Computed values

1. amorphous SiO₂ with a surface OH density of 4.1 nm⁻², gain peak (mostly the symmetric C-H stretch of CH3 bonded to N) in the infrared difference spectrum (after less before, reacting groups only, field normal to the surface, 20 cm-1 line width) of the step O-H* + (O)2Hf(NEtMe)2* → (O)3Hf(NEtMe)* + HNEtMe (earlier: Hf(NEtMe)4 binds at O-H and loses NEtMe as HNEtMe, then the grafted group loses NEtMe as HNEtMe to another O-H), supercell cross-section 1.5 nm²: r2SCAN+rVV10 (remark: not checked against measurements; one small patch, and a learned potential made the glass; the product may have lower forms) IR intensity gain per cell, expressed as a single line of equal peak height 36 km/mol